DFT results

hybrid DFT (HSE06) predicts that interstitial Pd in HfZrO4 (Pc) (an ordered alloy, in the lowest form on its migration path) (remark: a rival form or path lies close; not checked against measurements) has a relaxation volume of the defect with charge +2, electron chemical potential at the VBM of 19.0 Å^3 and a relaxation volume (charge state +2, electron reservoir at the CBM) of 22.5 Å^3.